Calculated properties

* hydroxylated monoclinic HfO2(-111), with 2.3 terminal OH and 2.3 bridging OH per nm², band of the wag of CH2 bonded to C and Ga (mixed with the rock of CH3 bonded to C; 2 modes per cell) at the reacting site after the step O-H* + GaEt3 → O-GaEt2* + C2H6, 1.3 nm² cell: rev-vdW-DF2 (remark: such values missed their lab check in r2SCAN+rVV10; the product may have lower forms) intensity-weighted band center in the harmonic approximation 1185 cm^-1
* gas-phase abstraction Co(EtCp)2 + H → Co(cyclo[C(CH2CH2)CHCHCHCH])(EtCp) + H2: transition-state theory with Eckart tunneling on ωB97M-V//ωB97X-D3(BJ) (remark: not checked against measurements) log10(k$_∞$/cm³ molecule⁻¹ s⁻¹) at 100 °C -16.1, log10(k$_∞$/cm³ molecule⁻¹ s⁻¹) at 200 °C -15.0, log10(k$_∞$/cm³ molecule⁻¹ s⁻¹) at 300 °C -14.2, log10(k$_∞$/cm³ molecule⁻¹ s⁻¹) at 400 °C -13.6
* reaction CHCHCCHCCHCH* → CHCHCCHC* + C$_2$H$_2$* on Al/Cu-terminated η2-CuAl(001) (axes b < c < a): RPBE//rev-vdW-DF2 (remark: not checked against measurements) ΔE$_r$ (each adsorbed species calculated separately) 1.09 eV
* zinc-blende GaP (space group F-43m), N$_{P}$-V$_{P}$ associate, charge 0, spin 1/2, about C1 symmetry, nucleus: P with 4 Ga at 2.35 to 2.38 Å, 6.16 Å from the atom with the most spin: PBEsol on HSE06 geometries (remark: this charge is never the stable one) spin-up minus spin-down electron count in the atom's Voronoi cell 0.024 electrons
* added chlorine atom in amorphous Ru$_{70}$Ta$_{30}$, in one cell, at the highest saddle of the easiest endless path, with nearby atoms Ru 2.22, Ta 2.30, Ta 2.42, Ru 2.44, Ru 2.61, Ta 2.77, Ta 2.79 Å away, without zero-point energy: PBEsol on rescaled r2SCAN geometries (remark: not checked against measurements; for H in metallic glasses such barriers are mostly above the measured ones; a learned potential made the glass) per-atom permeation barrier relative to gaseous Cl$_2$ 2.86 eV
* wurtzite GaN, Mn$_{Ga}$-N$_{i}$ associate, charge 0, spin 5/2, about C1 symmetry, nucleus: Mn with 5 N at 1.89 to 2.07 Å, part of the defect and with the most spin: hybrid DFT (HSE06) (remark: transition-metal guests' couplings missed their lab check; a state with opposed spins is lower; not HSE06's ground state; the orbital term is left out, and may be large) ⁵⁵Mn isotropic hyperfine coupling constant -89.1 MHz, uniaxial hyperfine parameter b of manganese-55 (defined by A∥ = a + 2b) -17.7 MHz
* Si–Si scission by aqueous NH$_4$⁺/HF$_2$⁻ in SiF$_3$-SiH$_3$ (Si cluster model), 3 extra explicit H2O, [preassociated etchant] = 1 M, associative mechanism: ωB97M-V/SMD//B3LYP-D4 (remark: this method missed its lab check) Gibbs free energy of the first transition state (Si-F bond formation and H transfer) relative to the separated reactants at 25 °C 18.4 kJ mol⁻¹, Gibbs free energy of the first intermediate (adduct) relative to the separated reactants at 25 °C -9.2 kJ mol⁻¹, free energy of the second transition state (Si–F bond formation and hydrogen transfer) with respect to the isolated reactants at 25 °C 10.1 kJ mol⁻¹, Gibbs free energy change from the separated reactants to the second intermediate, an adduct, at 25 °C -2.6 kJ mol⁻¹, Gibbs energy of the third transition state relative to the separated reactants (Si-Si breaks and H transfer, 25 °C) 48.8 kJ/mol, ΔG$_{PC}$ relative to isolated reactants (T = 25 °C) -157.3 kJ mol⁻¹
* alpha-Al2O3 (space group R-3c), Cl on O's site next to a vacancy of Al, in its lowest form at each charge: DFT (r2SCAN) (remark: not checked against measurements) charge-state transition level (2-/-) referenced to the VBM 1.42 eV, rate of change with pressure of E$_T$ − E$_V$ for the (-1/-2) level 13 meV/GPa, d(E$_C$ − E$_T$)/dp, -1/-2 level 37 meV/GPa
* H-covered Si(111), reaction Cl(g) + H* → HCl(g) (abstraction by a radical) at a surface Si atom, 1.15 nm² cell: HSE06-D3(BJ)//r2SCAN+rVV10 (remark: r2SCAN+rVV10 missed its lab check on barriers; a lower path may exist; a state is metallic, and so sensitive to the k-mesh; its electronic state is in doubt; other bonds change too; the surface has already gained unpaired spins) reaction barrier with respect to the adsorbed initial state 0.90 eV
* cyclo[C(CHCH)CH(O)CHCHCH] adsorbed on Rh(100): rev-vdW-DF2 (remark: this method missed its lab check) formation energy (gas-phase references: CH$_4$, H$_2$O, H$_2$) 6.27 eV
* CdTe (F-43m) with As on 3.12% of the Te sites (4.5×10²⁰ cm⁻³), periodic array of neutral dopants, at the undoped r2SCAN+rVV10 lattice, no spin-orbit coupling: DFT (r2SCAN) (remark: not checked against measurements) ΔE$_V$ on doping (host-core aligned) 0.075 eV, band-unfolding weight of the VBM state 95 %, As character at the top of the valence band 5.3 %, energy shift of the bottom of the conduction band on doping, with the cores of the host atoms lined up 0.018 eV, conduction-band-edge spectral weight after doping 100 %, projection of the CBM state onto As 1.5 %
* entrance-channel complex of the gas-phase Nb(CH$_3$)$_2$Cl$_3$ + Al(CH$_3$)$_3$ → Nb(CH$_3$)$_3$Cl$_2$ + Al(CH$_3$)$_2$Cl exchange reaction, total electron spin 0: ωB97M-V//ωB97X-D3(BJ) (remark: not checked against measurements) ΔH_298 with respect to the isolated reactants -32.8 kJ mol⁻¹